WPtGe (P4/nmm) by SCAN+rVV10 => electronic density of states near the Fermi level (within about 0.2 eV) 0.638 states/eV per atom
Pt (Fm-3m) by r2SCAN meta-GGA => electron-phonon coupling constant λ 0.680, electron mean free path at room temperature 5.098 nm [measured: electron–phonon coupling constant 0.6 (empirical, from tunnelling, Tc and specific heat)]
H6IrNaZn (F-43m) by r2SCAN meta-GGA => E_form -0.20 eV/atom
MnZnS2 (P-4m2) by DFT-LDA => volume per atom 17.7 Å³/atom